Calculated properties

compound & symmetry & system & method & result & measured \\
\hline
beta-Si3N4 & P63/m & C substituting for N (site 2 of 2), 6.25% C & DFT (PBEsol) & computed largest eigenvalue gap in the neighborhood of the Fermi level 3.021 eV; computed electronic gap between occupied and empty levels 0.372 eV & undoped Si3N4 (amorphous): band gap 5.0 eV (stoichiometric) \\
Mo$_4$Se$_3$Te$_5$ & Pm, No. 6 & - & DFT-LDA & E$_{form}$ -0.35 eV per atom & - \\
TaGe$_2$ & P6$_2$22, No. 180 & (0001)-oriented surface, 4.5 Å film & rVV10 & DOS near E$_F$ (about ±0.2 eV) 0.652 states/eV per atom & - \\
β-Sn$_3$N$_4$ & - & (0001)-oriented surface, 8.6 Å film & r2SCAN meta-GGA & electron affinity (EA) 5.63 eV & - \\
Cd$_3$SSe$_2$ & Imm2, No. 44 & (100)-oriented surface, 4.3 Å film & r2SCAN meta-GGA & ionisation energy 6.07 eV & - \\
Na$_4$HgP$_2$ & R-3m, No. 166 & - & HSE06 hybrid DFT & computed largest eigenvalue gap in the neighborhood of the Fermi level 1.628 eV; computed electronic gap between occupied and empty levels 1.628 eV & - \\
Hf$_4$C$_3$N & Pm-3m, No. 221 & - & PET-MAD-S 1.6 (machine-learned potential) & Debye temperature derived from elastic moduli 526.6 K & - \\
cubic CsO$_4$Cl & F-43m, No. 216 & (001)-oriented surface, 4.0 Å film & DFT (PBEsol) & E$_{surf}$ 0.10 J m-2 & - \\